{"formula": "tetragonal VNi2Ga", "sg": "P4/mmm, No. 123", "xc": "r²SCAN", "density of states within about 0.2 eV of the Fermi energy [states/eV per atom]": 0.913, "Fermi velocity averaged over the Fermi surface [10⁵ m/s]": 3.232}
{"formula": "BaGa2Al4", "sg": "Cmmm", "case": "(110) surface, 8.6 Å film", "xc": "r2SCAN+D3(BJ)", "remark": "doubtful", "density of states within about 0.2 eV of the Fermi energy [states/eV per atom]": 0.344}
{"formula": "(10-10) trigonal Ca3Mg4Y2 surface", "sg": "P-3m1, No. 164", "case": "9.5 Å film", "xc": "HSE", "density of states within about 0.2 eV of the Fermi energy [states/eV per atom]": 0.855}
{"formula": "(101) tetragonal Nb2MoGa2 surface", "sg": "P4/mbm, No. 127", "case": "9.3 Å film", "xc": "r²SCAN", "density of states within about 0.2 eV of the Fermi energy [states/eV per atom]": 0.613}
{"formula": "(100) monoclinic Ca2Pd2Ge surface", "sg": "C2/c, No. 15", "case": "9.4 Å film", "xc": "GGA-PBEsol", "density of states within about 0.2 eV of the Fermi energy [states/eV per atom]": 0.488}
{"formula": "PtPb2", "sg": "I4/mcm", "case": "(100) surface, 13.9 Å film", "xc": "AM05", "density of states within about 0.2 eV of the Fermi energy [states/eV per atom]": 0.553}
{"formula": "(10-10) hexagonal CaNi2Ga surface", "sg": "P63/mmc, No. 194", "case": "7.1 Å film", "xc": "vdW-DF3-opt1", "density of states within about 0.2 eV of the Fermi energy [states/eV per atom]": 0.584}
{"formula": "(001) orthorhombic La2Au surface", "sg": "Pnma, No. 62", "case": "18.8 Å film", "xc": "r²SCAN", "density of states within about 0.2 eV of the Fermi energy [states/eV per atom]": 1.004}
{"formula": "(010) orthorhombic AgCuAu2Sn2 surface", "sg": "Cmme, No. 67", "case": "13.3 Å film", "xc": "r²SCAN", "density of states within about 0.2 eV of the Fermi energy [states/eV per atom]": 0.371}
{"formula": "RhCo4", "sg": "I4/mmm", "xc": "DFT-LDA", "density of states within about 0.2 eV of the Fermi energy [states/eV per atom]": 1.489, "degree of spin polarisation around EF [%]": -25.87, "largest atomic spin magnetic moment [μ_B]": 1.582}
{"formula": "NbFeGe", "sg": "Pnma", "case": "(010) surface, 7.6 Å film", "xc": "vdW-DF", "density of states within about 0.2 eV of the Fermi energy [states/eV per atom]": 0.862, "degree of spin polarisation around EF [%]": -10.63, "largest atomic spin magnetic moment [μ_B]": 2.625}
{"formula": "(101) tetragonal La4AgAl surface", "sg": "P4/mmm, No. 123", "case": "10.9 Å film", "xc": "r2SCAN+SOC", "density of states within about 0.2 eV of the Fermi energy [states/eV per atom]": 1.128}